formula  system  functional  remark  result
wurtzite Al0.75Sc0.25N containing 8.33 at.% gallium relative to total cations  film orientation (0001), +1% biaxial strain, Al32Sc12Ga4N48 simulation cell, one quasi-random structure  HSE06 on r2SCAN+rVV10 geometries  this method missed its lab check  computed bandgap energy (counting any defect levels) 4.61 eV
oxygen-deficient antipolar Pbca Hf0.5Zr0.5O2 with cation fractions of 6.25% La and 3.12% Si compensated by vacancies at 1.56% of the oxygen positions  zero stress, one Zr15Hf14La2SiO63 special quasirandom structure (SQS)  HSE06 on r2SCAN+rVV10 geometries  not checked against measurements  computed bandgap energy (counting any defect levels) 5.31 eV
tetragonal P42/nmc Hf0.5Zr0.5O2 with Gd substituting 12.5% of the cation sites and charge-compensating vacancies on 3.12% of the O sites  epitaxially strained to the (111) plane of the polar phase at 0% biaxial strain, in its own lowest-energy orientation, single Hf14Zr14Gd4O62 SQS  HSE06 on r2SCAN+rVV10 geometries  not checked against measurements; the tetragonal cell is distorted, and is tetragonal only on average; nearer to cubic than to tetragonal; 4f levels left out  computed bandgap energy (counting any defect levels) 5.58 eV
monoclinic (P21/c) ZrO2 with Er on 6.25% of the cation sites and compensating vacancies on 1.56% of the O sites  clamped to the polar phase's (111) plane at +2% biaxial strain, in its own lowest orientation, one quasi-random Zr30Er2O63 cell  r²SCAN  not checked against measurements; 4f levels left out  computed bandgap energy (counting any defect levels) 4.11 eV
layered hexagonal phase of AlN with an erbium cation fraction of 4.17%, constrained to stay flat  zero stress, one Al46Er2N48 special quasirandom structure (SQS)  HSE06 on r2SCAN+rVV10 geometries  this method missed its lab check; 4f levels left out  computed bandgap energy (counting any defect levels) 4.44 eV
perovskite-type BaTiO3 in which calcium replaces 3 of the barium atoms in 8 formula units  one quasi-random cell, stress-free, space group Pmm2  HSE06 on r2SCAN+rVV10 geometries  not checked against measurements  computed bandgap energy 3.46 eV
Ga:ZrO2 in the antipolar Pbca phase, 6.25 cation% Ga, with compensating V_O on 1.56% of O sites  zero stress, one Zr30Ga2O63 special quasirandom structure (SQS)  HSE06 on r2SCAN+rVV10 geometries  not checked against measurements  computed bandgap energy (counting any defect levels) 5.20 eV
bilayer of WSSe (Se-W-S from the bottom) on MoSSe (S-Mo-Se from the bottom) in AbA BcB stacking  stacking notation starts at the bottom, capitals mark anions, common in-plane lattice imposed on the layers  rev-vdW-DF2 with spin-orbit coupling  not checked against measurements  computed bandgap energy 1.10 eV
polar orthorhombic (Pca21) HfO2 with Te on 3.12% of the cation sites  stress-free, one quasi-random Hf31TeO64 cell  HSE06 on r2SCAN+rVV10 geometries  not checked against measurements  computed bandgap energy (counting any defect levels) 4.89 eV
Ruddlesden-Popper phase Sr3Hf2O7  (001) film at 0% biaxial strain, space group Cmc21  HSE06 on r2SCAN+rVV10 geometries  not checked against measurements  computed bandgap energy 5.88 eV
layered hexagonal (held flat) AlN with La on 8.33% of the cation sites, with the dopants filling adjacent basal planes in turn  stress-free, Al44La4N48 cell  HSE06 on r2SCAN+rVV10 geometries  this method missed its lab check  computed bandgap energy (counting any defect levels) 3.16 eV
anatase TiO2 with 1 Ta for Ti and 1 N for O in 8 formula units  lowest arrangement found, stress-free, space group Cm  r2SCAN+rVV10  not checked against measurements  computed bandgap energy 1.83 eV
Ce-doped orthorhombic Pbcn Hf0.5Zr0.5O2 with 6.25% of cation sites doped  epitaxially strained to the (001) plane of the polar phase at -2% biaxial strain, in its own lowest-energy orientation, single Hf15Zr15Ce2O64 SQS  HSE06 on r2SCAN+rVV10 geometries  not checked against measurements  computed bandgap energy (counting any defect levels) 4.20 eV
Pca2₁ ZrO2  -3% biaxial strain relative to the polar phase's (001) plane, lowest-energy orientation for this phase  HSE06 on r2SCAN+rVV10 geometries  not checked against measurements  computed bandgap energy 5.42 eV
Ruddlesden-Popper Ba3Ti2O7  (001) film at -2% biaxial strain, space group I4/mmm  HSE06 on r2SCAN+rVV10 geometries  not checked against measurements  computed bandgap energy 3.49 eV
polar orthorhombic (Pca21) ZrO2 with La on 6.25% of the cation sites and compensating vacancies on 1.56% of the O sites  film orientation (111), +1% biaxial strain, Zr30La2O63 simulation cell, one quasi-random structure  LDA  not checked against measurements  computed bandgap energy (counting any defect levels) 3.39 eV
wurtzite GaN with 12.5% Zn on the cation sublattice compensated by V_N on 4.17% of N sites  zero stress, one Ga42Zn6N46 special quasirandom structure (SQS)  HSE06  this method missed its lab check  computed bandgap energy (counting any defect levels) 1.77 eV
anatase-phase TiO2 in which hafnium replaces 5 of the titanium atoms in 8 formula units  space group P2, single quasi-random configuration, relaxed stress-free cell  DD-PBE0 on r2SCAN+rVV10 geometries  not checked against measurements  computed bandgap energy 4.81 eV
monoclinic (P21/c) HfO2 with Sc on 6.25% of the cation sites and Nb on 6.25% of the cation sites  stress-free, one quasi-random Hf28Sc2Nb2O64 cell  HSE06  not checked against measurements  computed bandgap energy (counting any defect levels) 4.64 eV
layered hexagonal phase of AlN with a scandium cation fraction of 16.7%, constrained to stay flat  epitaxially strained to the (0001) plane of the wurtzite phase at -1% biaxial strain, single Al40Sc8N48 SQS  HSE06 on r2SCAN+rVV10 geometries  this method missed its lab check  computed bandgap energy (counting any defect levels) 3.22 eV
wurtzite AlN with 2.08% Be on the cation sublattice and 2.08% O on the anion sublattice  zero stress, one Al47BeN47O special quasirandom structure (SQS)  HSE06 on r2SCAN+rVV10 geometries  this method missed its lab check  computed bandgap energy (counting any defect levels) 5.60 eV
wurtzite AlN co-doped with Ca (25% of cation sites) and Ta (12.5% of cation sites)  zero stress, one Al30Ca12Ta6N48 special quasirandom structure (SQS)  HSE06  this method missed its lab check  computed bandgap energy (counting any defect levels) 2.95 eV
tetragonal (P42/nmc) ZrO2 with Ba on 3.12% of the cation sites and compensating vacancies on 1.56% of the O sites  clamped to the polar phase's (001) plane at -3% biaxial strain, in its own lowest orientation, one quasi-random Zr31BaO63 cell  HSE06 on r2SCAN+rVV10 geometries  not checked against measurements  computed bandgap energy (counting any defect levels) 5.55 eV
polar o-HfO2 co-doped with cation-site Nb (3.12%) and anion-site N (1.56%)  zero stress, one Hf31NbO63N special quasirandom structure (SQS)  HSE06  not checked against measurements  computed bandgap energy (counting any defect levels) 4.74 eV
monoclinic P21/c ZrO2 with 6.25% Al substitution on the cation sublattice and, on the O sublattice, 1.56% charge-compensating plus 1.56% uncompensated vacancies  zero stress, one Zr30Al2O62 special quasirandom structure (SQS)  HSE06 on r2SCAN+rVV10 geometries  not checked against measurements  computed bandgap energy (counting any defect levels) 1.79 eV
polar orthorhombic (Pca21) Hf0.5Zr0.5O2 with Y on 6.25% of the cation sites and compensating vacancies on 1.56% of the O sites  (111) film at 0% biaxial strain, one quasi-random Hf15Zr15Y2O63 cell, uniform polarization reversal with the polar and spacer layers swapping roles  HSE06 on r2SCAN+rVV10 geometries  -  computed bandgap energy (at the transition state) 5.22 eV
monoclinic HfO2, space group P21/c, doped with magnesium (3.12% of cation sites) and containing 1.56% compensating oxygen vacancies  epitaxially strained to the (001) plane of the polar phase at +2% biaxial strain, in its own lowest-energy orientation, single Hf31MgO63 SQS  HSE06 on r2SCAN+rVV10 geometries  not checked against measurements  computed bandgap energy (counting any defect levels) 5.60 eV
polar orthorhombic HfO2 (space group 29) with a cation-site Si fraction of 6.25%  epitaxially strained to the (111) plane of the polar phase at -1% biaxial strain, in its own lowest-energy orientation, single Hf30Si2O64 SQS  GGA-PBEsol  not checked against measurements  computed bandgap energy (counting any defect levels) 4.29 eV
wurtzite AlN co-doped with Li (4.17% of cation sites) and Si (8.33% of cation sites)  zero stress, one Al42Si4Li2N48 special quasirandom structure (SQS)  GGA-PBEsol  the same calculation in HSE06 missed its lab check  computed bandgap energy (counting any defect levels) 3.21 eV
Al-doped, O-deficient anatase TiO2 (2 Al_Ti + 1 V_O in 8 f.u.)  lowest arrangement found, (101) film at 0% biaxial strain, space group P-1  DD-PBE0 on r2SCAN+rVV10 geometries  not checked against measurements; the anatase cell is partly reconstructed; for one orientation of the dopants  computed bandgap energy 4.48 eV
La-substituted rutile TiO2 (8-f.u. supercell, 2 La_Ti, 1 oxygen vacancy)  (001) epilayer, 0% biaxial strain, most stable atomic arrangement identified, sp. gr. P1  DD-PBE0 on r2SCAN+rVV10 geometries  not checked against measurements; the rutile cell is partly reconstructed  computed bandgap energy 4.54 eV
tetragonal (P42/nmc) ZrO2 co-doped with La on 3.12% and Y on 3.12% of the cation sites, with compensating vacancies on 1.56% of the O sites  zero stress, one Zr30LaYO63 special quasirandom structure (SQS)  HSE06  not checked against measurements  computed bandgap energy (counting any defect levels) 5.67 eV